First-principles data

Crystal & System & Functional & Remark & Se 3d5/2 binding energy shift relative to Se bonded to 2 H in gas-phase H$_{2}$Se [eV] \\
\hline
clean Ge(100)-p(2×2) with buckled dimers & Se atom (in HSe; bonded to H, and to Ge of the surface) of reacted H2Se (split into HSe (on Ge) and H (on Ge)), coverage = 0.78/nm2 & PBEsol ΔSCF on r²SCAN+rVV10 geometries & not checked against measurements; other products may be lower & -3.42 \\